formula, case, theory, remark, result
the reaction Al(CH3CH(CH2)CH3)3Cl* → Al(CH3CH(CH2)CH3)3* + Cl* on Al/Ir-terminated IrAl(110), -, optB88-vdW//rev-vdW-DF2, this method puts whole depositions too far uphill; a bond is so stretched that an adsorbate may be little more than its pieces, ΔE of reaction with adsorbates at infinite separation -0.13 eV
AlHBr_ads → AlH_ads + Br_ads on aluminum-terminated Al3Ta(110), -, RPBE//rev-vdW-DF2, this method puts whole depositions too far uphill, ΔE of reaction with adsorbates at infinite separation 0.43 eV
CH3OH + Cl → CH3O + HCl reaction with all species adsorbed on Mo(321), -, optB88-vdW//rev-vdW-DF2, not checked against measurements, ΔE of reaction with adsorbates at infinite separation 1.03 eV
elementary step AlCl2* + * → AlCl* + Cl* on θ-CuAl2(001) with Al termination, -, optB88-vdW//rev-vdW-DF2, this method puts whole depositions too far uphill, ΔE of reaction with adsorbates at infinite separation 0.29 eV
α-cristobalite SiO2(101) with single silanols (one OH per surface Si) at 4.9 per nm², "reaction Sn-O-H* + Hf(NMe2)4 → Sn-O-Hf(NMe2)3* + HNMe2 (next cycle's ligand exchange; following O-H* + SnCl4 → O-SnCl3* + HCl and then O-SnCl3* + H2O → O-SnCl2(OH)* + HCl and then O-SnCl2(OH)* + H2O → O-SnCl(OH)2* + HCl and then O-SnCl(OH)2* + H2O → O-Sn(OH)3* + HCl; the grafted Sn is bonded to one O and one OH of the surface), 1.63 nm² cell", r2SCAN+rVV10, not checked against measurements; other bonds change too, "overall reaction energy, from separated reactants to separated products -1.65 eV; product-complex energy relative to the separated reactants (products adsorbed, not yet desorbed) -3.27 eV; E_des (product) 1.62 eV"
*Co(CH2CHCH2)(CO)3 + *H → *Co(CO)3 + *CH3CHCH2 on the mixed Al/Co-terminated CoAl(110) surface, -, r2SCAN+rVV10//rev-vdW-DF2, this method puts whole depositions too far uphill; the slab's lower magnetic state isn't used, ΔE of reaction with adsorbates at infinite separation -3.01 eV
"transfer of one H atom from adsorbed cyclo[CH(SiH)CHCHCHCH] to the surface, giving cyclo[CH(Si)CHCHCHCH]*, on the silicon-terminated (10-12) facet of NbSi2", -, RPBE//rev-vdW-DF2, not checked against measurements, ΔE of reaction with adsorbates at infinite separation -0.37 eV
hydrogen transfer from SiH3* to the Sc/Si-terminated ScSi(010) surface (c < a < b axis convention) to give SiH2* and H*, -, r2SCAN+rVV10//rev-vdW-DF2, not checked against measurements; the program warned about an electronic state, ΔE of reaction with adsorbates at infinite separation -0.18 eV
SiCl2SiCl3(ads) → SiCl3(ads) + SiCl2(ads) on mixed-terminated (Co/Si) CoSi2(110), -, rev-vdW-DF2, not checked against measurements, ΔE of reaction with adsorbates at infinite separation -0.40 eV
"hydroxylated monoclinic ZrO2(-111), with 4.5 bridging OH per nm²", "reaction [C4H11O3P]* + Ru(tmm)(CO)3 → [C4H11O3P]Ru(tmm)(CO)2* + CO (Ru(tmm)(CO)3 = tricarbonyl(trimethylenemethane)ruthenium) at a full inhibitor layer of butylphosphonic acid (bound by BuPO3H2 + OH* → PC4H10O3* + H2O; 4.5 per nm²), 1.33 nm² cell", HSE06-D3(BJ)//r2SCAN+rVV10, not checked against measurements; the reference layer relaxed to a lower form; the separated products may be too high, energy of the separated products relative to the separated reactants 2.01 eV
elementary step CH3C(C)CHC(CH3)CO* + * → CH3C(C)CHCCH3* + CO* on Ru(0001), -, rev-vdW-DF2, not checked against measurements, ΔE of reaction with adsorbates at infinite separation -0.22 eV
"loss of one F atom from adsorbed SiFN(CH3)2 to the surface, forming SiN(CH3)2* and F*, on Si-terminated WSi2(112) in the tetragonal phase", -, optB88-vdW//rev-vdW-DF2, not checked against measurements, ΔE of reaction with adsorbates at infinite separation -0.17 eV
the reaction cyclo[CCCH2CHCCHCHCH2]* → cyclo[CCCH2CHCCCHCH2]* + H* on Rh(211), -, r2SCAN+rVV10//rev-vdW-DF2, not checked against measurements; the slab's lower magnetic state isn't used, ΔE of reaction with adsorbates at infinite separation -0.38 eV
formation of Hhfac* and HCOO* from hfac* and HCOOH* on Ir(211), "Hhfac: hexafluoroacetylacetone (enol), hfac: hexafluoroacetylacetonate", rev-vdW-DF2, not checked against measurements, ΔE of reaction with adsorbates at infinite separation -0.79 eV
dissociation of N(CH3)2* into CH3NCH2* and H* on the Si-terminated HfSi(210) surface (lattice parameters b < c < a), -, optB88-vdW//rev-vdW-DF2, not checked against measurements, ΔE of reaction with adsorbates at infinite separation 0.33 eV
the reaction Mo(NH3)F5* → Mo(NH2)F5* + H* on Mo/N-terminated β-Mo2N(001), -, optB88-vdW//rev-vdW-DF2, this method puts whole depositions too far uphill, ΔE of reaction with adsorbates at infinite separation 0.01 eV
amorphous HfO2 with 6.7 OH per nm², "reaction O-H* + Hf(MeCp)2Me(OMe) → O-Hf(MeCp)2Me* + MeOH (Hf(MeCp)2Me(OMe) = methoxo(methyl)bis(methylcyclopentadienyl)hafnium) at a full inhibitor layer of acetylacetone (enol) (bound by Hacac + OH* → C5H7O2* + H2O; 3.3 per nm²), less one molecule per cell,, 1.19 nm² cell", r2SCAN+rVV10, "not checked against measurements; a spectator ligand has slipped on or left its metal; a surface atom is drawn up, over an unknown barrier; one patch of a glass that a learned potential made", E(adsorbed products) − E(separated reactants) 1.00 eV
"surface reaction COOH_ads → CO2_ads + H_ads on RhAl(110), Al/Rh termination", -, RPBE//rev-vdW-DF2, not checked against measurements, ΔE of reaction with adsorbates at infinite separation 0.12 eV
reaction Mo((CH3)3CN)2(N(CH3)2)2* → Mo((CH3)3CN)2(CH3NCH2)(N(CH3)2)* + H* on Si-terminated tetragonal MoSi2(112), -, rev-vdW-DF2, this method puts whole depositions too far uphill, ΔE of reaction with adsorbates at infinite separation 0.04 eV
clean Cu(111), "reaction HfCp(NMe2)3 → Hf(C5H5)(NMe2)2* + NMe2* (HfCp(NMe2)3 = (cyclopentadienyl)tris(dimethylamido)hafnium) at a full inhibitor layer of 1,2,4-triazole (bound by triazole → C2H2N3* + ½ H2; 5.4 per nm²), 1.48 nm² cell", rev-vdW-DF2//r2SCAN+rVV10, "not checked against measurements; the inhibitors move aside, over an unknown barrier", E(adsorbed products) − E(separated reactants) -0.61 eV
the reaction CH3NH2* → CH2NH2* + H* on N/Ti-terminated TiN(100), -, RPBE//rev-vdW-DF2, not checked against measurements, ΔE of reaction with adsorbates at infinite separation 1.16 eV
MgSiO3 glass, "reaction Si-O + H2O → Si-OH + H-O of one molecule with one Si-O bond, at one 1.71 Å bond picked for a low product, with the attacked Si bonded to 4 O, and the leaving O to 2 Si and 1 Mg at angles of 112° and 112° to the bond", rev-vdW-DF2 on r2SCAN+rVV10 geometries, the same calculation in r2SCAN+rVV10 missed its lab check on reaction energies; a learned potential made the glass; other bonds change too; the search is unsure in glasses with a metal; counted from a lower form of the glass, "reaction energy ΔE referenced to the isolated molecule and the bare glass, negative if favorable -0.64 eV"
CHNH2_ads → CNH2_ads + H_ads on aluminum-terminated Al3Ti(110), -, rev-vdW-DF2, not checked against measurements, ΔE of reaction with adsorbates at infinite separation 0.11 eV
the reaction H2* + I* → HI* + H* on Si-terminated TaSi2(10-12), -, optB88-vdW//rev-vdW-DF2, not checked against measurements; the surface itself rearranges, ΔE of reaction with adsorbates at infinite separation 1.04 eV